Crystal  Space group  Case  Theory  Remark  Result
orthorhombic ordered Ba₀.₅Ca₀.₅H₂  No. 31  -  GGA-PBE  -  a-axis length 3.940 Å; lattice parameter b 6.443 Å; unit-cell edge length c 7.294 Å; density ρ 3.254 g cm⁻³; average nearest-neighbor distance ⟨dNN⟩ 2.405 Å
trigonal ordered AlTe₀.₂₅Se₀.₂₅S₀.₅  No. 156  +1% biaxial strain parallel to (0001)  GGA-PBE  doubtful: it includes the strain energy of another functional's geometry  strain energy per atom -2.588 meV per atom
tetragonal Fe₂NiNO  No. 107  -1.6% biaxial strain parallel to (100)  GGA-PBE  -  computed band gap 0.0 eV
trigonal Cd₅HgS₃Te₃  No. 156  -1% biaxial strain parallel to (112̄0)  MACE-MPA-0 (machine-learned potential)  -  volume per atom 31 Å3/atom